Computed values

the reaction SiH3CH3* → CH3* + SiH3* on Si-terminated Mo5Si3(110) by harmonic transition-state theory on r2SCAN+rVV10//rev-vdW-DF2 (remark: the same calculation in rev-vdW-DF2 missed its lab check on barriers; it probably has a faster way to split) → log10 of the forward rate constant in s⁻¹ at 200 °C -7.0, log10 of the forward rate constant in s⁻¹ at 300 °C -3.6, log10 of the forward rate constant in s⁻¹ at 400 °C -1.2, log10 of the reverse rate constant in s⁻¹ at 300 °C, per site at unit coverages -4.7, log₁₀ of the surface reaction probability per collision from the gas phase at 300 °C -8.2
reaction Al(acac)I2* → AlI2* + acac* on Al/Cu-terminated η2-CuAl(001) (axes b < c < a), acac: acetylacetonate by harmonic transition-state theory on rev-vdW-DF2 (remark: this method missed its lab check on barriers) → log10 of the forward rate constant in s⁻¹ at 200 °C 6.5, log10 of the forward rate constant in s⁻¹ at 300 °C 8.0, log10 of the forward rate constant in s⁻¹ at 400 °C 9.1, log10 of the reverse rate constant in s⁻¹ at 300 °C, per site at unit coverages 9.8, log₁₀ of the surface reaction probability per collision from the gas phase at 300 °C 0.0
reaction HfCpCl3* → HfCl3* + (Cp)* on Hf/N-terminated HfN(100) by harmonic transition-state theory on RPBE//rev-vdW-DF2 (remark: DFT didn't follow the whole path) → log10 of the forward rate constant in s⁻¹ at 200 °C 5.2, log10 of the forward rate constant in s⁻¹ at 300 °C 6.6, log10 of the forward rate constant in s⁻¹ at 400 °C 7.6, log10 of the reverse rate constant in s⁻¹ at 300 °C, per site at unit coverages 8.7, log₁₀ of the surface reaction probability per collision from the gas phase at 300 °C -0.6
HCOOH* → CHOH* + O* on Ir(111) with 1.9 hfac ligands per nm² preadsorbed, 1.61 nm² cell, hfac: hexafluoroacetylacetonate by harmonic transition-state theory on optB88-vdW//rev-vdW-DF2 (remark: the same calculation in rev-vdW-DF2 missed its lab check on clean surfaces' barriers) → log10 of the forward rate constant in s⁻¹ at 200 °C 1.3, log10 of the forward rate constant in s⁻¹ at 300 °C 3.1, log10 of the forward rate constant in s⁻¹ at 400 °C 4.3, log10 of the reverse rate constant in s⁻¹ at 300 °C, per site at unit coverages 6.7